Relaxed structures from a DFT study of B on C's site next to Mg on Si's site in SiC (P63mc)

They can include metastable forms and reference structures, such as a clean host or a free molecule. Learned potentials proposed many of the starting structures, and made any amorphous part.

A periodic cell (BC79MgSi79, charge +3), relaxed in HSE06:
160
Lattice="-6.1558 10.6622 0 7.6948 -2.6655 -10.0772 -12.3116 -5.3311 0" pbc="T T T"
Si -3.09 -5.327 -10.075
Si -0.028 -5.312 -10.07
Si -7.68 -2.664 -10.067
Si -4.621 -2.662 -10.075
Si -1.547 -2.655 -10.074
Si 1.539 -2.644 -10.071
Si 0.025 -0.011 -10.073
Si 6.151 0.001 -10.075
Si -7.721 2.662 -10.073
Si 1.57 2.653 -10.07
Si 0.009 5.327 -10.074
Si -4.716 2.645 -10.005
Si -1.354 2.564 -9.969
Si -3.102 5.425 -10.003
C -6.155 -5.336 -8.164
C -3.077 -5.331 -8.19
C -7.675 -2.671 -8.15
C -4.615 -2.662 -8.164
C -1.536 -2.66 -8.192
C 1.539 -2.669 -8.191
C 4.614 -2.683 -8.204
C -9.23 0 -8.19
C -6.155 0.016 -8.203
C -3.074 0.012 -8.202
C 0 0.002 -8.19
C 3.072 0 -8.196
C -10.771 2.66 -8.194
C -7.694 2.671 -8.194
C -4.608 2.681 -8.172
C -1.537 2.67 -8.16
C 1.546 2.665 -8.185
C -6.156 5.336 -8.193
C -3.081 5.319 -8.17
C 0 5.33 -8.192
Si -4.602 -6.233 -7.566
Si -6.136 -3.565 -7.562
Si -3.061 -3.559 -7.566
Si -0.002 -3.55 -7.556
Si -7.692 -0.879 -7.559
Si -4.616 -0.863 -7.587
Si -1.538 -0.888 -7.559
Si 1.537 -0.89 -7.557
Si 4.597 -0.904 -7.588
Si -9.233 1.776 -7.559
Si -6.171 1.781 -7.55
Si 3.081 1.772 -7.554
Si -7.695 4.446 -7.556
Si 1.545 4.445 -7.555
Si 0.004 7.107 -7.56
Si -3.077 1.77 -7.542
Si 0.028 1.764 -7.533
Si -4.631 4.455 -7.534
Si -1.524 4.453 -7.537
Si -3.08 7.12 -7.546
C -7.745 -6.248 -5.703
C -9.236 -3.556 -5.661
C -3.061 -3.55 -5.675
C -10.772 -0.885 -5.663
C -7.69 -0.88 -5.664
C -1.543 -0.887 -5.667
C 1.528 -0.891 -5.665
C -4.618 -0.831 -5.703
C -12.311 1.778 -5.665
C -9.226 1.779 -5.666
C -6.154 1.789 -5.666
C -3.074 1.786 -5.66
C 0 1.777 -5.654
C -10.765 4.429 -5.673
C -7.692 4.448 -5.674
C -4.614 4.444 -5.657
C -1.536 4.445 -5.657
C -6.151 7.106 -5.665
C -3.082 7.102 -5.66
C -6.12 -3.574 -5.481
Si -6.197 -5.464 -5.146
Si -4.521 -2.563 -5.146
Si -1.522 -2.666 -5.047
Si -7.752 -2.629 -5.022
Si -12.31 0.003 -5.035
Si -9.241 0.011 -5.038
Si -6.163 0.023 -5.045
Si -3.067 0.017 -5.044
Si -0.007 -0.003 -5.037
Si 3.052 -0.002 -5.046
Si -10.764 2.654 -5.046
Si -7.692 2.676 -5.041
Si -4.614 2.672 -5.034
Si -1.537 2.671 -5.031
Si 1.53 2.675 -5.033
Si -9.224 5.33 -5.007
Si -6.153 5.331 -5.034
Si -3.076 5.33 -5.029
Si -4.621 7.994 -5.036
Si -1.546 7.978 -5.045
B -5.656 -3.842 -3.783
C -4.739 -2.683 -3.252
C -12.365 5.449 -3.251
C -9.273 -5.326 -3.158
C -6.166 0.02 -3.158
C -3.106 -0.039 -3.154
C -7.673 2.646 -3.154
C -13.836 2.712 -3.153
C -10.767 2.699 -3.155
C -9.116 5.27 -3.171
C -7.711 7.974 -3.157
C -10.794 -2.658 -3.146
C -7.749 -2.63 -3.138
C -12.313 0.011 -3.147
C -9.249 0.021 -3.148
C -0.02 -0.007 -3.15
C -4.605 2.665 -3.148
C -1.549 2.657 -3.145
C -6.111 5.329 -3.147
C -3.056 5.344 -3.144
C -4.622 7.997 -3.148
Si -9.189 3.562 -2.554
Si -7.667 6.18 -2.551
Si -10.808 -4.435 -2.52
Si -7.793 -4.411 -2.527
Si -12.329 -1.771 -2.515
Si -3.103 -1.827 -2.55
Si -9.287 -1.744 -2.506
Si -6.223 -1.714 -2.526
Si -13.837 0.91 -2.519
Si -10.786 0.91 -2.519
Si -7.704 0.898 -2.525
Si -4.62 0.892 -2.523
Si -1.556 0.874 -2.52
Si -15.403 3.562 -2.524
Si -12.288 3.608 -2.55
Si -6.143 3.552 -2.527
Si -3.072 3.562 -2.516
Si -4.595 6.22 -2.517
Si -6.168 8.88 -2.521
Mg -10.605 6.124 -2.011
C -12.286 3.607 -0.65
C -9.259 8.835 -0.651
C -10.781 -4.437 -0.628
C -12.321 -1.773 -0.618
C -9.25 -1.765 -0.62
C -6.167 -1.788 -0.639
C -13.842 0.908 -0.62
C -10.78 0.902 -0.62
C -7.699 0.886 -0.629
C -4.619 0.885 -0.629
C -1.549 0.878 -0.622
C -15.394 3.565 -0.632
C -9.235 3.558 -0.636
C -6.152 3.553 -0.628
C -3.074 3.56 -0.617
C -13.851 6.24 -0.64
C -7.691 6.221 -0.632
C -4.604 6.221 -0.614
C -6.163 8.88 -0.627
Si -3.089 -0.003 -0.009
Si -13.863 2.682 -0.009
Si -10.767 2.67 -0.003
Si -4.613 2.669 -0.005
Si -4.619 7.998 0.001
Si -6.161 10.657 -0.002

A periodic cell (BC79MgSi79, charge +2, net moment 1 μB), relaxed in HSE06:
160
Lattice="-6.1558 10.6622 0 7.6948 -2.6655 -10.0772 -12.3116 -5.3311 0" pbc="T T T"
Si -0.009 -5.337 -10.073
Si -1.546 -2.679 -10.075
Si -3.07 0.004 -10.073
Si 0 0.001 -10.074
Si 1.538 2.676 -10.074
Mg -10.676 2.579 -9.113
C -3.111 -5.399 -8.197
C -6.184 -5.329 -8.201
C -7.696 -2.673 -8.195
C -4.62 -2.677 -8.191
C -1.551 -2.682 -8.185
C 1.521 -2.66 -8.186
C 4.576 -2.641 -8.202
C -9.214 -0.024 -8.202
C -6.145 -0.006 -8.19
C -3.071 0.002 -8.184
C -0.007 0.002 -8.184
C 3.06 0.01 -8.186
C -7.642 2.662 -8.199
C -4.595 2.669 -8.192
C -1.522 2.686 -8.188
C 1.534 2.682 -8.184
C -6.163 5.326 -8.186
C -3.078 5.342 -8.192
C 0.033 5.399 -8.201
Si -3.091 -3.568 -7.56
Si -0.009 -3.561 -7.559
Si -6.166 -3.543 -7.559
Si -7.673 -0.908 -7.56
Si -4.609 -0.893 -7.56
Si -1.541 -0.893 -7.556
Si 1.525 -0.883 -7.555
Si 4.585 -0.872 -7.554
Si -6.112 1.77 -7.558
Si -3.064 1.785 -7.561
Si 0.002 1.781 -7.556
Si 3.071 1.786 -7.559
Si -4.615 4.442 -7.557
Si -1.538 4.464 -7.562
Si 1.548 4.457 -7.552
Si -3.111 7.112 -7.561
Si -9.042 1.683 -7.452
Si -7.689 4.427 -7.548
Si -4.687 -6.11 -7.444
Si -0.151 7.125 -7.447
C -7.699 -6.218 -5.662
C -6.16 -3.56 -5.665
C -3.084 -3.566 -5.669
C -9.235 -3.549 -5.665
C -10.771 -0.877 -5.661
C -7.693 -0.891 -5.665
C -4.618 -0.894 -5.668
C -1.538 -0.89 -5.651
C -6.149 1.776 -5.664
C -3.075 1.78 -5.668
C 0 1.777 -5.651
C -7.696 4.435 -5.657
C -4.614 4.444 -5.664
C -1.533 4.455 -5.67
C -6.158 7.104 -5.665
C -3.077 7.113 -5.667
C 1.531 -0.885 -5.649
C -12.322 1.786 -5.616
C -9.214 1.768 -5.611
C -10.782 4.445 -5.615
Si -1.544 -2.675 -5.054
Si -3.087 0.001 -5.055
Si -1.543 2.675 -5.055
Si -4.619 7.992 -5.052
Si -6.177 -5.322 -5.012
Si -7.696 -2.666 -5.038
Si -4.621 -2.669 -5.041
Si -12.31 -0.008 -5.022
Si -9.225 -0.018 -5.012
Si -6.153 -0.001 -5.038
Si -0.005 0.002 -5.043
Si 3.076 0.006 -5.049
Si -13.87 2.68 -5.014
Si -10.764 2.66 -5.014
Si -7.671 2.668 -5.009
Si -4.613 2.669 -5.04
Si 1.542 2.673 -5.05
Si -9.219 5.333 -5.018
Si -6.153 5.329 -5.038
Si -3.079 5.335 -5.041
C -9.221 -5.334 -3.162
C -10.771 -2.653 -3.161
C -4.62 -2.667 -3.154
C -3.095 -0.002 -3.166
C -4.618 2.668 -3.151
C -1.543 2.682 -3.166
C -3.076 5.333 -3.151
C -7.707 7.988 -3.165
C -4.607 7.988 -3.164
C -7.695 -2.666 -3.149
C -12.31 0.001 -3.143
C -9.232 -0.005 -3.132
C -6.158 -0.001 -3.149
C -0.003 0.002 -3.07
C -13.852 2.668 -3.139
C -10.768 2.664 -3.138
C -7.688 2.667 -3.132
C -12.313 5.332 -3.136
C -9.232 5.33 -3.138
C -6.156 5.331 -3.149
Si -10.716 -4.411 -2.569
Si -1.603 0.925 -2.57
Si -6.156 8.819 -2.573
Si -7.689 -4.437 -2.514
Si -12.313 -1.772 -2.524
Si -9.228 -1.778 -2.51
Si -6.158 -1.776 -2.518
Si -3.088 -1.778 -2.531
Si -13.851 0.888 -2.514
Si -10.769 0.887 -2.507
Si -7.692 0.887 -2.509
Si -4.628 0.894 -2.522
Si -15.386 3.552 -2.523
Si -12.308 3.554 -2.508
Si -9.228 3.554 -2.506
Si -6.153 3.557 -2.51
Si -3.086 3.56 -2.522
Si -10.772 6.222 -2.513
Si -7.693 6.215 -2.516
Si -4.616 6.211 -2.522
B -0.011 0.009 -1.072
C -10.876 -4.51 -0.676
C -1.437 0.828 -0.675
C -6.151 9.004 -0.682
C -12.315 -1.775 -0.633
C -9.257 -1.808 -0.615
C -6.165 -1.779 -0.622
C -13.849 0.886 -0.624
C -10.77 0.889 -0.617
C -7.695 0.882 -0.617
C -4.596 0.89 -0.626
C -15.38 3.548 -0.633
C -3.068 3.537 -0.626
C -12.308 3.553 -0.619
C -9.227 3.566 -0.616
C -6.153 3.561 -0.617
C -13.874 6.216 -0.624
C -10.777 6.224 -0.622
C -4.622 6.235 -0.627
C -7.682 6.255 -0.62
C -9.243 8.888 -0.638
Si -10.814 -2.701 -0.027
Si -12.31 0.002 -0.002
Si -6.152 -0.001 0.001
Si -3.05 -0.01 -0.029
Si -1.513 2.643 -0.028
Si -16.92 2.693 -0.028
Si -13.84 2.66 0
Si -4.617 2.667 0.001
Si -15.412 5.309 -0.023
Si -12.316 5.33 0
Si -9.228 5.349 0
Si -3.074 5.329 -0.004
Si -10.782 7.998 -0.004
Si -7.691 8.05 -0.031

A periodic cell (BC79MgSi79, net moment 1 μB), relaxed in HSE06:
160
Lattice="-6.1558 10.6622 0 7.6948 -2.6655 -10.0772 -12.3116 -5.3311 0" pbc="T T T"
Si -0.006 -5.333 -10.075
Si -7.692 -2.664 -10.075
Si -4.615 -2.663 -10.076
Si 1.546 -2.667 -10.076
Si 4.645 -2.685 -10.074
Si -6.153 -0.001 -10.075
Si 3.088 -0.004 -10.074
Si -4.625 2.664 -10.076
Si -1.537 2.673 -10.075
Si 1.541 2.676 -10.072
Si -3.086 5.328 -10.074
Si -0.003 5.367 -10.072
Mg -10.835 2.628 -8.966
C -6.153 -5.331 -8.191
C -3.026 -5.269 -8.193
C -7.692 -2.664 -8.192
C -4.619 -2.668 -8.19
C 1.507 -2.665 -8.19
C 4.521 -2.668 -8.191
C -1.535 -2.64 -8.191
C -9.23 0.003 -8.19
C -6.154 0.001 -8.189
C -3.081 -0.009 -8.188
C 0.007 0.009 -8.189
C 3.082 0.001 -8.187
C -1.549 2.637 -8.19
C -7.614 2.68 -8.193
C -4.592 2.663 -8.19
C 1.545 2.672 -8.186
C -6.147 5.338 -8.189
C -3.088 5.324 -8.189
C -0.048 5.252 -8.19
Si -6.159 -3.559 -7.565
Si -3.062 -3.525 -7.564
Si -0.013 -3.548 -7.564
Si -7.697 -0.888 -7.564
Si -4.621 -0.894 -7.563
Si -1.532 -0.877 -7.565
Si 1.54 -0.89 -7.565
Si 4.62 -0.904 -7.561
Si -6.121 1.78 -7.561
Si -3.074 1.763 -7.564
Si 0.004 1.782 -7.565
Si 3.081 1.779 -7.564
Si -4.616 4.439 -7.561
Si -1.56 4.41 -7.562
Si -7.678 4.453 -7.561
Si 1.529 4.455 -7.561
Si -3.118 7.105 -7.562
Si -4.548 -6.121 -7.493
Si -9.112 1.789 -7.493
Si -0.141 7.029 -7.511
C -7.69 -6.227 -5.663
C -9.232 -3.553 -5.668
C -6.157 -3.557 -5.667
C -3.077 -3.551 -5.666
C -10.775 -0.879 -5.663
C -7.696 -0.888 -5.667
C -4.62 -0.892 -5.667
C -1.536 -0.885 -5.662
C 1.54 -0.888 -5.662
C -6.151 1.778 -5.664
C -3.078 1.773 -5.666
C 0.002 1.779 -5.662
C -7.694 4.444 -5.662
C -4.618 4.441 -5.664
C -1.546 4.436 -5.664
C -6.16 7.109 -5.666
C -3.087 7.105 -5.664
C -12.337 1.763 -5.617
C -9.219 1.778 -5.621
C -10.766 4.455 -5.622
Si -3.084 -0.002 -5.052
Si 0.003 0.003 -5.058
Si 3.087 -0.001 -5.055
Si 1.543 2.675 -5.054
Si -6.158 -5.329 -5.032
Si -7.693 -2.664 -5.045
Si -4.619 -2.669 -5.044
Si -1.541 -2.667 -5.049
Si -9.231 -0.002 -5.032
Si -6.158 0.001 -5.044
Si -10.781 2.66 -5.049
Si -7.683 2.67 -5.025
Si -4.616 2.666 -5.041
Si -1.543 2.666 -5.049
Si -9.225 5.337 -5.026
Si -6.155 5.331 -5.042
Si -3.08 5.33 -5.041
Si -0.012 5.326 -5.029
Si -4.618 7.992 -5.049
Si -1.55 7.989 -5.028
C -9.224 -5.333 -3.162
C -10.769 -2.656 -3.162
C -7.694 -2.665 -3.155
C -4.618 -2.667 -3.154
C -6.156 0 -3.153
C -3.087 -0.005 -3.161
C -4.615 2.667 -3.151
C -1.54 2.671 -3.158
C -6.153 5.333 -3.151
C -7.702 7.992 -3.158
C -4.612 7.993 -3.157
C -12.313 -0.007 -3.14
C -9.233 -0.002 -3.144
C 0.001 0.001 -3.131
C -13.857 2.668 -3.14
C -10.774 2.665 -3.149
C -7.688 2.67 -3.14
C -12.314 5.332 -3.144
C -9.229 5.334 -3.14
C -3.078 5.331 -3.147
Si -10.734 -4.42 -2.565
Si -1.575 0.906 -2.562
Si -6.158 8.846 -2.561
Si -7.69 -4.438 -2.518
Si -12.31 -1.775 -2.518
Si -9.227 -1.774 -2.518
Si -6.156 -1.776 -2.52
Si -3.085 -1.781 -2.521
Si -13.851 0.888 -2.515
Si -10.773 0.889 -2.518
Si -7.693 0.89 -2.518
Si -4.622 0.891 -2.52
Si -15.387 3.554 -2.518
Si -12.311 3.553 -2.517
Si -9.234 3.553 -2.518
Si -6.151 3.557 -2.513
Si -3.08 3.556 -2.517
Si -10.773 6.219 -2.517
Si -7.692 6.216 -2.514
Si -4.616 6.217 -2.517
B 0.009 0.006 -0.923
C -10.883 -4.506 -0.659
C -1.425 0.821 -0.659
C -6.157 9.019 -0.658
C -12.308 -1.774 -0.628
C -9.247 -1.797 -0.626
C -6.16 -1.778 -0.627
C -13.85 0.889 -0.623
C -10.771 0.889 -0.624
C -7.69 0.886 -0.626
C -4.593 0.886 -0.628
C -3.06 3.536 -0.623
C -15.385 3.556 -0.627
C -12.311 3.554 -0.623
C -9.228 3.559 -0.624
C -6.146 3.559 -0.62
C -13.876 6.22 -0.626
C -10.779 6.22 -0.625
C -7.683 6.244 -0.625
C -4.623 6.244 -0.623
C -9.243 8.88 -0.629
Si -13.814 -2.691 -0.003
Si -10.798 -2.685 -0.003
Si -9.235 -0.005 0
Si -16.932 2.711 -0.003
Si -10.769 2.667 0
Si -7.69 2.668 -0.001
Si -15.419 5.319 -0.002

A periodic cell (BC79MgSi79, charge +1, net moment 2 μB), relaxed in HSE06:
160
Lattice="-6.1558 10.6622 0 7.6948 -2.6655 -10.0772 -12.3116 -5.3311 0" pbc="T T T"
C -6.338 -5.247 -8.271
C -2.89 -5.246 -8.269
B -10.771 2.268 -8.335
C -7.704 -2.657 -8.194
C -4.616 -2.673 -8.19
C -1.528 -2.651 -8.192
C 1.524 -2.662 -8.191
C 4.567 -2.664 -8.188
C -9.226 -0.02 -8.193
C -6.148 -0.002 -8.187
C -3.078 -0.003 -8.19
C -0.004 0.007 -8.192
C 3.049 0.007 -8.194
C -7.639 2.666 -8.183
C -4.596 2.665 -8.19
C -1.537 2.66 -8.192
C 1.539 2.672 -8.189
C -6.125 5.337 -8.192
C -3.074 5.332 -8.19
C -0.008 5.307 -8.194
Mg -4.614 -6.273 -7.587
Si -0.001 -3.551 -7.557
Si -6.162 -3.537 -7.554
Si -3.067 -3.532 -7.555
Si -7.678 -0.893 -7.551
Si -4.612 -0.892 -7.558
Si -1.538 -0.879 -7.559
Si 1.521 -0.889 -7.559
Si -6.118 1.773 -7.554
Si -3.07 1.772 -7.559
Si 0.002 1.78 -7.561
Si 3.072 1.781 -7.559
Si -4.599 4.437 -7.555
Si -1.551 4.427 -7.556
Si 1.539 4.443 -7.55
Si -3.109 7.106 -7.557
Si 4.568 -0.9 -7.55
Si -9.112 1.747 -7.492
Si -7.642 4.43 -7.546
Si -0.118 7.074 -7.495
C -7.701 -6.225 -5.662
C -9.233 -3.554 -5.667
C -6.155 -3.56 -5.665
C -3.075 -3.558 -5.665
C -10.771 -0.881 -5.661
C -7.689 -0.894 -5.661
C -4.616 -0.896 -5.667
C -1.539 -0.888 -5.667
C 1.536 -0.888 -5.667
C -6.146 1.773 -5.661
C -3.075 1.773 -5.667
C 0.002 1.78 -5.668
C -7.682 4.438 -5.657
C -4.612 4.44 -5.663
C -1.541 4.44 -5.666
C -6.156 7.107 -5.664
C -3.084 7.108 -5.663
C -12.337 1.764 -5.622
C -9.204 1.764 -5.621
C -10.77 4.426 -5.464
Si -6.179 -5.326 -5.023
Si -7.694 -2.67 -5.04
Si -4.615 -2.669 -5.039
Si -1.536 -2.664 -5.044
Si -9.224 -0.013 -5.025
Si -6.15 -0.003 -5.037
Si -3.08 -0.004 -5.047
Si -0.001 0.003 -5.048
Si 3.073 0.001 -5.044
Si -10.771 2.62 -5.019
Si -7.673 2.664 -5.015
Si -4.61 2.663 -5.04
Si -1.539 2.664 -5.049
Si 1.54 2.669 -5.048
Si -9.205 5.338 -5.023
Si -6.145 5.333 -5.036
Si -3.078 5.332 -5.041
Si -0.007 5.317 -5.026
Si -4.619 7.998 -5.043
Si -1.556 7.996 -5.016
C -9.228 -5.331 -3.16
C -10.769 -2.658 -3.163
C -7.69 -2.668 -3.154
C -4.615 -2.668 -3.152
C -6.155 -0.001 -3.15
C -3.085 -0.003 -3.163
C 0 0.005 -3.159
C -4.617 2.666 -3.154
C -1.541 2.672 -3.164
C -3.076 5.337 -3.154
C -7.697 7.997 -3.157
C -4.613 8 -3.155
C -12.312 -0.004 -3.143
C -9.229 -0.001 -3.144
C -13.855 2.668 -3.137
C -10.771 2.654 -3.129
C -7.686 2.669 -3.137
C -12.316 5.332 -3.133
C -9.224 5.333 -3.133
C -6.15 5.334 -3.149
Si -10.76 -4.434 -2.553
Si -1.554 0.896 -2.554
Si -7.698 -4.439 -2.515
Si -12.312 -1.779 -2.53
Si -9.225 -1.776 -2.532
Si -6.152 -1.777 -2.521
Si -3.078 -1.775 -2.525
Si -13.851 0.888 -2.516
Si -10.771 0.876 -2.509
Si -7.69 0.889 -2.516
Si -4.618 0.89 -2.523
Si -15.391 3.559 -2.517
Si -12.312 3.552 -2.512
Si -9.229 3.552 -2.513
Si -6.15 3.559 -2.515
Si -3.083 3.56 -2.537
Si -10.77 6.221 -2.517
Si -7.685 6.224 -2.514
Si -4.614 6.224 -2.522
Si -6.156 8.883 -2.548
C -10.747 -4.426 -0.669
C -1.563 0.905 -0.67
C -12.31 -1.779 -0.633
C -9.212 -1.765 -0.642
C -6.15 -1.775 -0.627
C -13.849 0.889 -0.622
C -10.772 0.885 -0.618
C -7.692 0.894 -0.625
C -4.619 0.892 -0.627
C -15.389 3.559 -0.621
C -12.31 3.554 -0.62
C -9.234 3.554 -0.622
C -6.157 3.561 -0.623
C -3.096 3.568 -0.646
C -13.847 6.221 -0.621
C -10.769 6.222 -0.624
C -7.692 6.223 -0.622
C -4.616 6.226 -0.627
C -9.232 8.889 -0.628
C -6.155 8.868 -0.648
Si 0 0.035 -0.143
Si -1.554 2.673 -0.051
Si -10.756 -2.658 -0.049
Si -7.684 -2.664 -0.004
Si -12.311 -0.001 -0.002
Si -9.227 0.006 -0.003
Si -6.157 0.002 -0.003
Si -3.084 0.002 -0.007
Si -16.922 2.669 -0.007
Si -13.848 2.667 0
Si -10.771 2.664 0
Si -7.694 2.67 -0.002
Si -4.623 2.669 -0.006
Si -15.383 5.333 -0.001
Si -12.305 5.332 -0.001
Si -9.232 5.331 -0.003
Si -6.153 5.337 0
Si -3.08 5.338 -0.007
Si -10.77 7.998 -0.003
Si -7.7 7.999 -0.007

A periodic cell (BC79MgSi79, charge -1), relaxed in HSE06:
160
Lattice="-6.1558 10.6622 0 7.6948 -2.6655 -10.0772 -12.3116 -5.3311 0" pbc="T T T"
Si -4.616 -2.681 -10.072
Si -1.531 -2.669 -10.076
Si -6.154 -0.002 -10.075
Si -3.078 -0.008 -10.075
Si -7.693 2.672 -10.073
C -6.314 -5.28 -8.267
C -2.914 -5.278 -8.263
B -10.771 2.296 -8.325
C -7.705 -2.652 -8.193
C -4.617 -2.688 -8.188
C 1.525 -2.66 -8.193
C 4.566 -2.658 -8.189
C -1.526 -2.648 -8.189
C -9.224 -0.011 -8.19
C -6.148 -0.005 -8.186
C -3.081 -0.008 -8.187
C -0.01 0.01 -8.19
C 3.035 0.005 -8.192
C -7.637 2.671 -8.183
C -4.595 2.664 -8.188
C -1.538 2.66 -8.19
C 1.538 2.677 -8.188
C -6.109 5.333 -8.189
C -3.067 5.333 -8.189
C -0.009 5.312 -8.191
Si -6.174 -3.585 -7.578
Si -3.056 -3.582 -7.578
Si 0 -3.555 -7.563
Si -7.684 -0.898 -7.556
Si -4.616 -0.912 -7.562
Si -1.539 -0.887 -7.562
Si 1.521 -0.883 -7.564
Si 4.591 -0.868 -7.574
Si -6.124 1.775 -7.557
Si -3.072 1.767 -7.561
Si 0.002 1.782 -7.562
Si 3.074 1.779 -7.565
Si -4.597 4.443 -7.56
Si -1.546 4.431 -7.557
Si -7.664 4.463 -7.57
Si 1.541 4.451 -7.552
Si -3.102 7.114 -7.561
Mg -4.614 -6.171 -7.538
Si -9.122 1.765 -7.493
Si -0.109 7.09 -7.496
C -7.698 -6.223 -5.667
C -9.233 -3.554 -5.669
C -6.154 -3.575 -5.671
C -3.076 -3.573 -5.671
C -10.771 -0.88 -5.661
C -7.69 -0.897 -5.662
C -4.617 -0.901 -5.668
C -1.539 -0.892 -5.667
C 1.536 -0.887 -5.668
C -6.146 1.771 -5.662
C -3.075 1.772 -5.667
C 0.002 1.78 -5.669
C -7.685 4.439 -5.662
C -4.611 4.44 -5.664
C -1.54 4.441 -5.666
C -6.155 7.107 -5.666
C -3.084 7.109 -5.666
C -12.335 1.767 -5.618
C -9.207 1.768 -5.618
C -10.77 4.41 -5.485
Si -4.615 -2.686 -5.054
Si -1.547 -2.677 -5.051
Si -6.141 -5.357 -5.024
Si -7.683 -2.681 -5.048
Si -12.316 -0.004 -5.024
Si -9.223 -0.005 -5.027
Si -6.151 -0.007 -5.042
Si -3.082 -0.009 -5.05
Si -0.001 0.001 -5.048
Si 3.084 -0.002 -5.049
Si -10.771 2.664 -5.006
Si -7.678 2.671 -5.025
Si -4.613 2.663 -5.044
Si -1.538 2.666 -5.047
Si 1.543 2.67 -5.047
Si -9.243 5.306 -5.024
Si -6.156 5.33 -5.042
Si -3.078 5.335 -5.043
Si -4.62 7.998 -5.046
Si -1.551 8.004 -5.025
C -9.229 -5.33 -3.161
C -10.768 -2.657 -3.165
C -7.687 -2.671 -3.159
C -4.614 -2.672 -3.157
C -6.155 -0.002 -3.153
C -3.085 -0.003 -3.165
C -0.001 0.007 -3.16
C -4.619 2.666 -3.159
C -1.542 2.673 -3.166
C -3.077 5.34 -3.159
C -7.697 7.996 -3.16
C -4.613 8.001 -3.158
C -12.312 -0.007 -3.14
C -9.229 -0.002 -3.147
C -10.771 2.637 -3.113
C -13.855 2.669 -3.138
C -7.687 2.669 -3.14
C -12.323 5.334 -3.125
C -9.216 5.335 -3.125
C -6.15 5.336 -3.15
Si -10.759 -4.431 -2.545
Si -7.693 -4.442 -2.512
Si -12.311 -1.782 -2.515
Si -9.219 -1.775 -2.53
Si -6.151 -1.781 -2.525
Si -3.079 -1.779 -2.528
Si -13.849 0.889 -2.515
Si -10.77 0.875 -2.5
Si -7.692 0.89 -2.518
Si -4.618 0.89 -2.524
Si -1.554 0.899 -2.547
Si -15.389 3.561 -2.517
Si -12.307 3.552 -2.51
Si -9.235 3.552 -2.512
Si -6.153 3.56 -2.517
Si -3.085 3.563 -2.534
Si -10.77 6.214 -2.518
Si -7.69 6.222 -2.512
Si -4.615 6.225 -2.523
Si -6.157 8.883 -2.547
C -10.747 -4.422 -0.668
C -9.208 -1.765 -0.656
C -1.564 0.909 -0.671
C -3.099 3.571 -0.66
C -6.155 8.872 -0.655
C -12.31 -1.785 -0.627
C -6.147 -1.774 -0.63
C -13.849 0.888 -0.622
C -10.771 0.877 -0.611
C -7.691 0.895 -0.626
C -4.618 0.894 -0.629
C -15.388 3.56 -0.622
C -12.311 3.552 -0.616
C -9.235 3.554 -0.617
C -6.16 3.564 -0.624
C -13.849 6.224 -0.617
C -10.769 6.222 -0.621
C -7.691 6.227 -0.618
C -4.616 6.231 -0.628
C -9.231 8.89 -0.63
Si 0 0.042 -0.128
Si -10.741 -2.651 -0.004
Si -7.687 -2.66 0
Si -6.156 0.004 -0.004
Si -3.078 0.006 -0.003
Si -16.925 2.675 -0.004
Si -7.695 2.671 0
Si -4.621 2.675 -0.004
Si -1.567 2.681 -0.007
Si -12.308 5.332 0
Si -9.232 5.332 -0.002
Si -6.153 5.34 0.001
Si -3.081 5.333 -0.005
Si -10.768 7.999 -0.002
Si -7.696 8.004 -0.004
